[GW (G0W0 from r2SCAN)] H2InCl5 (#1): calculated electronic band gap = 6.58 eV
[TPSS] Pd2InHf (P4/mmm): calculated electronic band gap = 0.00 eV; vs experiment: Pd2InHf (Heusler, Fm-3m): band gap 0 eV (a metal, no gap)
[r2SCAN0] cadmium mercury selenide (Cd4HgSe5) (#82): calculated electronic band gap = 1.98 eV
[PBEsol+DMFT] Y-Ru-Au compound Y3Ru2Au (#123), uniaxial strain ∥ [100]: +1.5%: calculated electronic band gap = 0.00 eV
[RS-DDH] Sr2Ta2O7 (Cmcm), +2.25% shear strain between [100] and [001]: calculated electronic band gap = 5.15 eV; vs experiment: unstrained Sr2Ta2O7 (Cmcm): band gap 4.6 eV (powder)
[DFT-PBEsol] cesium rubidium sodium sulfide (CsRbNa2S2) (#99): calculated electronic band gap = 2.37 eV
[GW (G0W0 from r2SCAN)] sodium bismuth hafnium oxide (NaBiHf2O6) (#44), uniaxial strain ∥ [001]: -2%: calculated electronic band gap = 4.18 eV
[DFT-PBEsol] Ni-Co-Cu compound Ni3Co2Cu (#164), same cell size and shape as Ti3Co2Cu: calculated electronic band gap = 0.00 eV
[DD-PBE0] cesium gallium selenide (CsGaSe2) (#5): calculated electronic band gap = 4.30 eV
[DFT-PBEsol] gallium aluminum nitride (GaAlN2) (#115), under 2.5 GPa pressure: calculated electronic band gap = 2.79 eV
[DFT (LDA)] CsRbK2CdAs2 (#160): calculated electronic band gap = 0.28 eV
[DFT-r2SCAN] Zr-Pd-Li-Ag compound Zr2Pd2LiAg (#38): calculated electronic band gap = 0.00 eV
[DFT-r2SCAN] titanium tantalum gallium carbide (TiTaGaC) (#164), ε_biax = -1.5% in the (0001) plane: calculated electronic band gap = 0.00 eV
[N12] thallium gallium diselenide (#31): calculated electronic band gap = 0.63 eV; vs experiment: TlGaSe2 (monoclinic, C2/c): band gap 1.95 eV (indirect)
[DFT-HSE06] Ni-Rh-Al compound NiRhAl2 (#119): calculated electronic band gap = 0.00 eV
[TASK] NaFeI4 (I-4): calculated electronic band gap = 1.81 eV